revTPSS gives hexagonal ScB5N6 [P-62m, No. 189] (remark: doubtful) a direction-averaged hole mass mh (harmonic mean) of 2.391 m_0. LDA predicts that monoclinic Cd4HgZnS6 [Cm, No. 8] (at 4 GPa) has a direction-averaged hole mass mh (harmonic mean) of 0.216 m_0. LDA gives monoclinic Zn2GaAl3O8 [Cm, No. 8] (remark: doubtful) a direction-averaged hole mass mh (harmonic mean) of 1.517 m_0. GFN1-xTB (tight binding) predicts that rhombohedral CSi13 [R3, No. 146] has a direction-averaged hole mass mh (harmonic mean) of 0.454 m_0, a Voigt–Reuss–Hill shear modulus of 52.01 GPa, a Young's modulus (Voigt–Reuss–Hill average) of 132.5 GPa, a single-crystal elastic constant C11 of 175.5 GPa and a single-crystal elastic constant C12 of 63.16 GPa. optB88-vdW predicts that GaF3 [R-3c] has a direction-averaged hole mass mh (harmonic mean) of 3.528 m_0, a Voigt–Reuss–Hill shear modulus of 48.29 GPa, a Young's modulus (Voigt–Reuss–Hill average) of 115.4 GPa, a single-crystal elastic constant C11 of 111.3 GPa and a single-crystal elastic constant C12 of 8.65 GPa. r2SCAN predicts that cubic Ba2AgSb [Fm-3m, No. 225] has a direction-averaged hole mass mh (harmonic mean) of 0.219 m_0. PBEsol predicts that monoclinic GaAl2AsSb2 [Cm, No. 8] has a direction-averaged hole mass mh (harmonic mean) of 0.141 m_0, a Voigt–Reuss–Hill shear modulus of 32.74 GPa, a Young's modulus (Voigt–Reuss–Hill average) of 82.75 GPa, a Voigt-Reuss-Hill Poisson ratio ν_VRH of 0.264 and a Vickers hardness (empirical model) of 4.944 GPa. PBE gives hexagonal Cs2Se [P63/mmc, No. 194] (remark: doubtful) a direction-averaged hole mass mh (harmonic mean) of 0.978 m_0. vdW-DF-C09 gives monoclinic Pb2GeSiO8 [C2/m, No. 12] (on the lattice of Sn2GeSiO8) (remark: doubtful) a direction-averaged hole mass mh (harmonic mean) of 7.672 m_0. AM05 predicts that hexagonal ordered Li3P0.5As0.5 [P-6m2, No. 187] (+4.5% biaxial strain in the (10-10) plane) has a direction-averaged hole mass mh (harmonic mean) of 0.443 m_0, an E_strained − E_unstrained of 16.56 meV/atom and a mean in-plane normal stress in the tension-positive convention of 3.463 GPa. GLLB-SC gives monoclinic ordered Ga0.625Al0.375N [Cm, No. 8] a direction-averaged hole mass mh (harmonic mean) of 0.600 m_0. LAK gives tetragonal YSi2TaO8 [I-4m2, No. 119] a direction-averaged hole mass mh (harmonic mean) of 2.487 m_0. PW91 predicts that hexagonal MgZn2O3 [P63mc, No. 186] (at 6 GPa) has a direction-averaged hole mass mh (harmonic mean) of 0.720 m_0. r2SCAN predicts that monoclinic InSc2BN4 [Cm, No. 8] (+0.75% biaxial strain in the (010) plane) (remark: doubtful) has a direction-averaged hole mass mh (harmonic mean) of 1.168 m_0. PBEsol predicts that trigonal ZrSiC2 [P3m1, No. 156] has a direction-averaged hole mass mh (harmonic mean) of 0.236 m_0. PBEsol predicts that orthorhombic Na2ZnBr4 [Pnma, No. 62] (+0.8% biaxial strain in the (001) plane) has a direction-averaged hole mass mh (harmonic mean) of 1.085 m_0, an E_strained − E_unstrained of 0.080 meV/atom and a mean in-plane normal stress in the tension-positive convention of 0.167 GPa.